Simulation summary

Within PBE0-D3(BJ)//ωB97X-D3(BJ), the pre-reactive complex for the protonolysis reaction Mo(NH₂)₃Cl + NH₃ → Mo(NH₂)₄ + HCl in the gas phase (spin multiplicity 3) (remark: not checked against measurements) is found to have an enthalpy relative to the separated reactants at 298 K of -81.4 kJ/mol.
the protonolysis reaction Si(CH₃)₂(OH)₂(g) + H₂O(g) → Si(CH₃)(OH)₃(g) + CH₄(g) was studied in transition-state theory with Eckart tunneling on PW6B95-D3(BJ)//ωB97X-D3(BJ) (remark: the same calculation in ωB97M-V missed its lab check on rates), where its common logarithm of the high-pressure limiting rate coefficient in cm³ molecule⁻¹ s⁻¹ at 100 °C equals -37.6, its common logarithm of the high-pressure limiting rate coefficient in cm³ molecule⁻¹ s⁻¹ at 200 °C equals -32.8, its common logarithm of the high-pressure limiting rate coefficient in cm³ molecule⁻¹ s⁻¹ at 300 °C equals -29.7 and its common logarithm of the high-pressure limiting rate coefficient in cm³ molecule⁻¹ s⁻¹ at 400 °C equals -27.4.
Within DD-PBE0 on HSE06 geometries, the C(O)–Cl(O) center in corundum (aluminum oxide) (charge 0, spin 1/2, about C1 symmetry, nucleus: Cl with 4 Al at 2.15 to 2.28 Å, part of the defect, 2.62 Å from the atom with the most spin) (remark: the isotropic part lacks core polarization) is found to have a Fermi contact term for ³⁵Cl of 60.2 MHz and a b(³⁵Cl) (with A∥ = a + 2b) of 6.94 MHz.
Within hybrid DFT (HSE06), interstitial O near the interface of amorphous HfO2 on amorphous Al2O3 (5.8 Å into the amorphous HfO2 from interface 1, bonded to 3 Hf + 1 O at charge +2, bonded to 4 Hf at charge -2) (remark: one site in one model; a metastable level; the glass itself may hold the carrier; includes a wider rearrangement of the stack; the defect moves or rebonds away from this site; not converged with the cell's size; its depth differs with its charge; this method missed its lab check) is found to have a (-1/-2) charge transition level above the a-HfO₂ VBM of 0.94 eV, a trap depth below the conduction band of amorphous HfO₂, -1/-2 transition of 4.61 eV, a (-1/-2) charge transition level above the a-Al₂O₃ VBM of 1.12 eV and a trap depth below the conduction band of amorphous Al₂O₃, -1/-2 transition of 4.32 eV.
Within DFT (r2SCAN), a Zn atom (bonded to 4 O; 3.89 Å from the defect) at an O vacancy holding one H (charge +1; as H on metal; the missing O was bonded to 2 In and 1 Zn; nearest metals In at 2.1 Å, Zn at 2.5 Å, Zn at 2.6 Å, In at 2.7 Å and Zn at 3.2 Å) in amorphous In-Ga-Zn-O (In:Ga:Zn = 2:1:2) (remark: such values missed their lab check; a learned potential made the glass) is found to have a QCC C_Q for Zn-67 of 28.3 MHz and an asymmetry η_Q of the quadrupole coupling tensor of 0.64.
A W atom (bonded to 6 C, and to 2 Co of the surface) of intact adsorbed W(CO)6 on uncovered (0001) face of cobalt (surface coverage 1.19 nm⁻²) was studied in PBEsol ΔSCF on r2SCAN+rVV10 geometries (remark: its lab check passed, but had no case like this; its calibration, in a metal, may not carry over; at best metastable, as a reacted form is lower; less sure for a transition metal in a compound), where its W 4f7/2 BE (vs. E_F, one-point calibration to experiment) equals 31.13 eV.
gaseous TeH(NCO) (name: hydrido(isocyanato)tellurium) was studied in G0W0@ωB97X-D3(BJ)//ωB97X-D3(BJ) (remark: not checked against measurements), where its binding energy of occupied level 8 counted down from the HOMO, degenerate levels counted once equals 17.5 eV, its binding energy of occupied level 9 counted down from the HOMO, degenerate levels counted once equals 21.5 eV, its binding energy of occupied level 10 counted down from the HOMO, degenerate levels counted once equals 29.0 eV and its binding energy of occupied level 11 counted down from the HOMO, degenerate levels counted once equals 33.8 eV.
Within rev-vdW-DF2, an ordered monolayer of the sulfonic acid C18H38O3S (R-SO3H → RSO3* + ½ H2, R = octadecyl) on clean (110) facet of RuAl (3.99 molecules per square nanometre, with 1 in the computational cell) (remark: this kind of calculation missed its lab check; r2SCAN+rVV10's magnetism here may be an artefact; such changes were mostly too negative) is found to have a WF shift vs. uncoated substrate of 0.18 eV.
the aqueous conversion of [VF4(OH)(H2O)]⁻ (octahedral, doublet) to [VF4(OH)]⁻ (trigonal bipyramidal, doublet) (water in the balanced reaction taken as liquid) was studied in LC-ωPBE-D3(BJ)/SMD//B3LYP-D4 with no outer waters (remark: not checked against measurements), where its ΔG° at 25 °C equals -4.6 kJ/mol.
Ti segregated to the coincidence interface between Cu(111) and Al-terminated wurtzite AlN(0001) (on the most loosely packed Cu site, 0.72 nm²/solute, 13:9 matched surface cells, rotated 13.9°, AlN strained by -2.2%/-2.2%) was studied in DFT (r2SCAN) (remark: not checked against measurements; an idealized interface, with no sites tried inside the AlN), where its energy change on moving the solute from a substitutional site in bulk Cu to the segregation site equals 0.06 eV.
Interstitial H in ZnTe (space group F-43m) (charge -1, C2v symmetry, local vibrational mode: the 2nd highest of 4) was studied in DFT (r2SCAN), where its harmonic vibrational frequency equals 1123 cm-1, its harmonic frequency calculated in the 64-atom host supercell with one k-point equals 1059 cm-1 and its harmonic LVM frequency ω after D-for-H substitution at the defect equals 799 cm-1.
Within transition-state theory on PBEsol, an isolated W adatom on W(110) with in-surface Cr at a concentration of 1/4 ML (remark: not checked against measurements; the added element's arrangement is assumed) is found to have an adatom hop rate per path along the easy diffusion direction at 25 °C of 8e-15 s⁻¹, an adatom hop rate per path along the easy diffusion direction at 100 °C of 1.6e-09 s⁻¹, an adatom hop rate per path along the easy diffusion direction at 250 °C of 0.0017 s⁻¹ and an adatom hop rate per path along the easy diffusion direction at 400 °C of 3.8 s⁻¹.
The band of the C-C stretch of CH3 bonded to C (2 modes per cell) at the reacting site before the step ZnEt* → Zn* + Et* (earlier: ZnEt2 dissociates at its bond to Et) on bare Ru(0001) (1.0 nm² cell) was studied in DFT (PBEsol), where its average length of the stretching bonds equals 1.527 Å.
An O atom (bonded to 2 In and 1 Ga at 1.89 to 2.10 Å) in amorphous In-Ga-Zn-O (In:Ga:Zn = 4:1:1) (quenched structure 6, no defects) was studied in r2SCAN with semicore states (remark: such values missed their lab check; a learned potential made the glass), where its ¹⁷O quadrupole coupling constant (C_Q) equals 2.41 MHz.
Within DFT (PBEsol), Ru randomly substituted for Cu in CuAl₂ (copper dialuminide) (space group I4/mcm) (11.9 defects per 100 lattice sites, i.e. 36% of the Cu sublattice) is found to have a shortest Ru–Ru distance of 2.47 Å, a minimum Ru–Cu nearest-neighbor distance of 2.44 Å, a minimum Ru–Al nearest-neighbor distance of 2.46 Å, a shortest Cu–Cu distance of 2.29 Å, a minimum Cu–Al nearest-neighbor distance of 2.47 Å and a shortest Al–Al distance of 2.68 Å.
As on Ga's site near the interface of pseudomorphic In0.5Ga0.5As on InP(001) (5.2 Å into the In0.5Ga0.5As from interface 1, at a site bonded to 4 As) was studied in HISS (remark: one site in one model; the same calculation in HSE06 missed its lab check), where its Fermi level position above the In₀.₅Ga₀.₅As VBM where the stable charge state changes between +2 and +1 equals 0.34 eV and its Fermi level position above the In₀.₅Ga₀.₅As VBM where the stable charge state changes between +1 and 0 equals 0.66 eV.
Within DD-r2SCAN, the Mg(Si)–P(C) center in 4H-silicon carbide (space group P6₃mc) (charge-state-specific ground-state geometry) (remark: the spin is unsure; not checked against measurements) is found to have an algebraically smallest eigenvalue of P_ij, the elastic dipole tensor, in the +1 charge state with E_F at the valence-band edge (positive if the crystal expands) of 14.1 eV, an intermediate principal value of the force dipole tensor (elastic dipole, positive for dilation of the crystal) in the +1 charge state, E_F at the valence band top of 29.6 eV and a largest eigenvalue of the defect force-dipole tensor at charge +1, with the Fermi level at the valence band edge (positive when the defect expands the lattice) of 31.9 eV.
an O vacancy near the interface of orthorhombic Hf0.5Zr0.5O2(100) on amorphous Al2O3 (0.1 Å into the orthorhombic Hf0.5Zr0.5O2 from interface 2, at a site bonded to 1 Al + 1 Hf + 1 Zr) was studied in DFT (r2SCAN) (remark: one site in one model; the same calculation in HSE06 missed its lab check), where its effective U for charge state +1 equals -0.55 eV.
Within ωB97M-V/SMD//B3LYP-D4, the first intermediate in the aqueous cleavage of the Si-Ge bond of Si(GeH₃)₃-GeH₃ (a cluster model of SiGe) by OH⁻ with N(CH₃)₄⁺ (3 further explicit waters, etchant at 1 mol/L, its parts already together, associative path; at this point: adduct) is found to have a Si–Ge(leaving group) Wiberg bond index of 0.96, a net atomic charge of the silicon centre from intrinsic atomic orbitals of 0.47 e, a leaving-germanium IAO charge of 0.20 e and a Si-O Wiberg bond order (new bond) of 0.51.
Within LAK ΔSCF on r2SCAN geometries, an In atom (neighbours O at 2.11, 2.18, 2.18 and 2.20 Å; H at 1.79 Å; nearest metal Ga at 2.82 Å; 1.79 Å from the defect) at interstitial H (charge -1; as H on metal; nearest metals In at 1.8 Å, In at 2.1 Å, Ga at 2.7 Å, Ga at 2.8 Å and In at 3.2 Å) in amorphous In-Ga-Zn-O (In:Ga:Zn = 2:3:1) (remark: not checked against measurements; a learned potential made the glass; the structure isn't a minimum in HSE06; usually not the lowest form at this charge; includes a lasting rearrangement of the glass; without the cell's charged background, about 0.2 eV higher per unit of positive charge) is found to have a ΔBE(In 3d) relative to the In mean in the defect-free film of 0.32 eV.
Within r2SCAN+rVV10 on rescaled rev-vdW-DF2 geometries, Mn in place of one Mo atom 2.5 Å below the Mo(111) surface (remark: the same calculation in rev-vdW-DF2 missed its lab check on pure metals; its moment differs between functionals, so its structure may too) is found to have a substitutional formation energy referenced to a free Mn atom and solid Mo of -2.85 eV and a segregation energy relative to the equivalent site 5.2 Å below the surface (negative if this site is favored) of -0.07 eV.
Within LAK on r2SCAN geometries, an O atom (bonded to 4 In at 2.15 to 2.36 Å) in amorphous indium-gallium oxide (3:1 In:Ga) (quenched structure 7, no defects) (remark: such values missed their lab check; a learned potential made the glass) is found to have a ¹⁷O quadrupole coupling constant (C_Q) of 2.21 MHz.
Within PBEsol ΔSCF on HSE06+D3(BJ) geometries, a Mo atom (bonded to 5 S at 2.35 to 2.40 Å; 2.4 Å from the defect's centre; 3.0 Å into the monolayer MoS2 from the other interface) at an S vacancy (charge -1; spin moment 1 μB; 1.5 Å into the monolayer MoS2 from the interface) in a stack of amorphous HfO2 on monolayer MoS2 (remark: atoms' shifts narrowly missed their lab check; one small model of the interface; the mean of any spin-split line) is found to have a ΔBE (Mo 3d, same atom, with defect minus without) of -0.82 eV.
Ru on Zn's site in MgZnO2 (space group Pmc21) (an ordered alloy) was studied in G0W0 from r2SCAN + r2SCAN relaxation energies (remark: less sure for a partly filled d or f shell; an unsure finite-size correction; the host's gap may be too narrow; a doubtful quasiparticle; not converged with the cell's size; not checked against measurements), where its charge-state transition level (+2/+3) referenced to the VBM equals 0.81 eV.